Computed values

Formula	Case	Theory	Remark	Result
AcOOH-mediated oxidation of the silicon model compound SiH(SiH3)2–SiH3 at its Si–Si bond in water	3 additional explicit water molecules, 1 M etchant, single-step oxidation	ωB97M-V/C-PCM//B3LYP-D4	this method missed its lab check	Gibbs free energy of activation ΔG‡ at 25 °C for the greatest climb from the reactants or any previously reached minimum 121.2 kJ mol⁻¹; log10 k (Eyring, per bond, k in s⁻¹, 25 °C, 1 M etchant) -8.4
aqueous-phase oxidation of GeH2(SiH3)-SiH3 (a model cluster for SiGe) with H2O2 at the Ge-Si bond	with 3 extra water molecules treated explicitly, 1 mol L⁻¹ etchant, oxidation via a multistep mechanism	ωB97M-V/SMD//B3LYP-D4	this method missed its lab check; ωB97M-V's barriers for Ge and SiGe are far above those from measured etch rates	Gibbs free energy of activation ΔG‡ at 25 °C for the greatest climb from the reactants or any previously reached minimum 131.7 kJ mol⁻¹; log10 k (Eyring, per bond, k in s⁻¹, 25 °C, 1 M etchant) -10.3; log k2 (Eyring, per bond, k2 in M⁻¹ s⁻¹, 25 °C, infinite dilution) -10.3
the aqueous cleavage of the Si-O bond of Si(OH)2-O in the ring Si(OH)2O(Si(OH)2O) (a cluster model of strained SiO2) by OH⁻	3 further explicit waters, etchant at 1 mol/L, associative path	LC-ωPBE-D3(BJ)/SMD//B3LYP-D4	this method missed its lab check	Gibbs free energy of activation ΔG‡ at 25 °C for the greatest climb from the reactants or any previously reached minimum 39.1 kJ mol⁻¹; log10 k (Eyring, per bond, k in s⁻¹, 25 °C, 1 M etchant) 6.0
aqueous cleavage of the Si-N bond of SiH-NH at a corner of the cage Si4(NH)6, whose other corners bear H (a cluster model of silicon nitride) by acid hydrolysis with H3O⁺	1 M etchant, 3 more waters treated explicitly, associative channel	LC-ωPBE-D3(BJ)/SMD//B3LYP-D4	this method missed its lab check; rough, as its top isn't a saddle; ωB97M-V's Si-N barriers are far below those from measured etch rates	Gibbs free energy of activation ΔG‡ at 25 °C for the greatest climb from the reactants or any previously reached minimum 6.7 kJ mol⁻¹; log10 k (Eyring, per bond, k in s⁻¹, 25 °C, 1 M etchant) 11.6
acid hydrolysis of the Si-O bond in the silicon oxynitride cluster model Si(NHSiH3)(OSiH3)(OH)-OSiH3 by aqueous H3O⁺	1 M etchant, 3 more waters treated explicitly, associative channel	ωB97M-V/C-PCM//B3LYP-D4	this method missed its lab check	Gibbs free energy of activation ΔG‡ at 25 °C for the greatest climb from the reactants or any previously reached minimum 51.9 kJ mol⁻¹; log10 k (Eyring, per bond, k in s⁻¹, 25 °C, 1 M etchant) 3.7
AcOOH-mediated oxidation of the silicon model compound SiH2(OH)–Si(SiH3)3 at its Si–Si bond in water	with 3 extra water molecules treated explicitly, 1 mol L⁻¹ etchant, oxidation via a multistep mechanism	ωB97M-V/SMD//B3LYP-D4	this method missed its lab check	Gibbs free energy of activation ΔG‡ at 25 °C for the greatest climb from the reactants or any previously reached minimum 77.7 kJ mol⁻¹; log10 k (Eyring, per bond, k in s⁻¹, 25 °C, 1 M etchant) -0.8; log k2 (Eyring, per bond, k2 in M⁻¹ s⁻¹, 25 °C, infinite dilution) -0.8
Si-O hydrolysis in SiF3-OSi(NH2)3 (SiON cluster model, aqueous, H3PO4-assisted)	1 M etchant, 3 more waters treated explicitly, associative channel	LC-ωPBE-D3(BJ)/SMD//B3LYP-D4	this method missed its lab check	Gibbs free energy of activation ΔG‡ at 25 °C for the greatest climb from the reactants or any previously reached minimum 37.0 kJ mol⁻¹; log10 k (Eyring, per bond, k in s⁻¹, 25 °C, 1 M etchant) 6.3
aqueous cleavage of the Si-Si bond of SiF-Si at a corner of a ten-atom cage cut from silicon and capped with H, as on a (111) face (a cluster model of silicon) by HF	1 M etchant, 3 more waters treated explicitly, associative channel	r2SCAN-D4/SMD//B3LYP-D4	this method missed its lab check; a lower path may exist	Gibbs free energy of activation ΔG‡ at 25 °C for the greatest climb from the reactants or any previously reached minimum 103.9 kJ mol⁻¹; log10 k (Eyring, per bond, k in s⁻¹, 25 °C, 1 M etchant) -5.4
reaction of HCl with Sc(OH)F(H2O)–OSc(OH)2(H2O) (model compound for Sc2O3) that cleaves the Sc–O linkage in aqueous solution	microsolvated by 3 additional H2O, c(preassociated etchant) = 1 mol/L, entering ligand first adds to the metal center	LC-ωPBE-D3(BJ)/SMD//B3LYP-D4	this method missed its lab check; the metal has fewer neighbors than in many solids, so may react far more easily than its film; the metal may hold too few waters; ωB97M-V's barriers on metals are below measured ones; forms with a further bridge, which can be much lower, were left out	Gibbs free energy of activation ΔG‡ at 25 °C for the greatest climb from the reactants or any previously reached minimum 53.2 kJ mol⁻¹; common logarithm of the transition-state theory (TST) rate per bond per second with 1 molar pre-associated etchant at 25 °C 3.5
the aqueous cleavage of the Si-Si bond of SiH2(OH)-Si(OH)3 (a cluster model of silicon) by OH⁻	3 further explicit waters, etchant at 1 mol/L, associative path	ωB97M-V/SMD//B3LYP-D4	this method missed its lab check	Gibbs free energy of activation ΔG‡ at 25 °C for the greatest climb from the reactants or any previously reached minimum 46.1 kJ mol⁻¹; log10 k (Eyring, per bond, k in s⁻¹, 25 °C, 1 M etchant) 4.7; log k2 (Eyring, per bond, k2 in M⁻¹ s⁻¹, 25 °C, infinite dilution) 7.8
cleavage of the Si–N bond of the silicon nitride cluster model Si(NH2)3-NHSiF3 by HF in aqueous solution	3 additional explicit waters, etchant concentration 1 mol/L, associative mechanism, alternative to the lowest-energy path located	ωB97M-V/C-PCM//B3LYP-D4	this method missed its lab check; ωB97M-V's Si-N barriers are far below those from measured etch rates	Gibbs free energy of activation ΔG‡ at 25 °C for the greatest climb from the reactants or any previously reached minimum 87.9 kJ mol⁻¹
Si–N bond cleavage in SiH3–NHSiH3 (cluster model of H-rich nitride or polysilazane) by HF with H3O⁺ in aqueous solution	associative alternative to the most favorable pathway found, 1 M etchant as a preformed complex, 3 added explicit waters	PBE0-D3(BJ)/SMD//B3LYP-D4	this method missed its lab check; rough, as a constrained structure stands in for a saddle; ωB97M-V's Si-N barriers are far below those from measured etch rates	Gibbs free energy of activation ΔG‡ at 25 °C for the greatest climb from the reactants or any previously reached minimum 35.3 kJ mol⁻¹
wet-etch step in which HF and H3O⁺ in water jointly break the Ge-O bond of the SiGe cluster model GeH2(SiH3)-OH	associative reaction path, 1 M etchant as a preformed complex, 3 added explicit waters	LC-ωPBE-D3(BJ)/SMD//B3LYP-D4	this method missed its lab check; rough, as its top isn't a saddle	Gibbs free energy of activation ΔG‡ at 25 °C for the greatest climb from the reactants or any previously reached minimum 28.3 kJ mol⁻¹; common logarithm of the transition-state theory (TST) rate per bond per second with 1 molar pre-associated etchant at 25 °C 7.8
aqueous reaction of OH⁻ with the borosilicate glass model cluster SiF3-OB(OH)3⁻ to break the Si-O bond	1 M etchant, 3 more waters treated explicitly, associative channel	LC-ωPBE-D3(BJ)/SMD//B3LYP-D4	this method missed its lab check; continuum solvation is poor at so high a charge	Gibbs free energy of activation ΔG‡ at 25 °C for the greatest climb from the reactants or any previously reached minimum 57.0 kJ mol⁻¹; log10 k (Eyring, per bond, k in s⁻¹, 25 °C, 1 M etchant) 2.8
scission of the Si-N bond of SiF3-NHSiH3 (a Si3N4 model cluster) by OH⁻ in aqueous solution	1 M etchant, 3 more waters treated explicitly, associative channel	ωB97M-V/SMD//B3LYP-D4	this method missed its lab check; ωB97M-V's Si-N barriers are far below those from measured etch rates	Gibbs free energy of activation ΔG‡ at 25 °C for the greatest climb from the reactants or any previously reached minimum 64.4 kJ mol⁻¹; log10 k (Eyring, per bond, k in s⁻¹, 25 °C, 1 M etchant) 1.5
aqueous cleavage of the Si-O bond of Si(OSi(OH)3)(OH)2-OSi(OH)3 (a cluster model of SiO2) by HF	1 M etchant, 3 more waters treated explicitly, associative channel	PBE0-D3(BJ)/SMD//B3LYP-D4	this method missed its lab check	Gibbs free energy of activation ΔG‡ at 25 °C for the greatest climb from the reactants or any previously reached minimum 53.5 kJ mol⁻¹; log10 k (Eyring, per bond, k in s⁻¹, 25 °C, 1 M etchant) 3.4